Simulation summary

LiAg2SbSe4 (space group P-42m) was studied in PET-OMat-S (machine-learned potential), where its elastic constant C44 equals 3.56 GPa, its Poisson's ratio (Hill average) equals 0.286, its longitudinal speed of sound in a polycrystal equals 2.058 km/s, its transverse speed of sound in a polycrystal equals 1.126 km/s and its elastic Debye temperature equals 113.9 K.
Within DFT (PBEsol), MnFe2Sn (space group P4/mmm) is found to have a density of states within about 0.4 eV of the Fermi level of 1.010 states/eV per atom, a spin polarisation near the Fermi level of -2.38 % and a largest spin moment on one atom of 2.745 μB.